DFT results

crystal & case & functional & remark & result \\
\hline
methylated amorphous SiO2 (a model of SiOCH), with 2.8 Si-CH3 and 1.4 OH per nm², carrying the product of O-H* + Ru(EtCp)(dmpd) → O-Ru(EtCp)* + Hdmpd & H2 adsorbed, 1.45 nm² cell & transition-state theory on r2SCAN+rVV10 & not checked against measurements; one patch of a glass that a learned potential made; the precursor's own reaction is doubtful; the slab may have a lower form & Arrhenius E$_{a}$ for molecular desorption at 250 °C 0.42 eV; log10 of the pre-exponential factor for molecular desorption in s⁻¹ at 250 °C 15.3; log10 k$_{des}$ (k$_{des}$ in s⁻¹) for desorption of the intact molecule at 150 °C 10.3; log10 k$_{des}$ (k$_{des}$ in s⁻¹) for desorption of the intact molecule at 250 °C 11.3; log10 k$_{des}$ (k$_{des}$ in s⁻¹) for desorption of the intact molecule at 350 °C 11.9; log10 k$_{des}$ (k$_{des}$ in s⁻¹) for desorption of the intact molecule at 450 °C 12.4 \\
a-Si$_{3}$N$_{4}$ with 4.3 NH$_{2}$/nm² and 4.3 NH/nm² & HfCl4 adsorbed on a full inhibitor layer of hexafluoroacetylacetone (enol) (bound by Hhfac + NH2* → C5HO2F6* + NH3; 1.7 per nm²), less one molecule per cell,, cell footprint 1.16 nm² & transition-state theory on ωB97M-V//r2SCAN+rVV10 & not checked against measurements; one patch of a glass that a learned potential made; the slab has a lower form; with estimated vibrations & Arrhenius E$_{a}$ for molecular desorption at 250 °C 2.03 eV; log10 k$_{des}$ (k$_{des}$ in s⁻¹) for desorption of the intact molecule at 150 °C -6.8; log10 k$_{des}$ (k$_{des}$ in s⁻¹) for desorption of the intact molecule at 250 °C -2.1; log10 k$_{des}$ (k$_{des}$ in s⁻¹) for desorption of the intact molecule at 350 °C 1.0 \\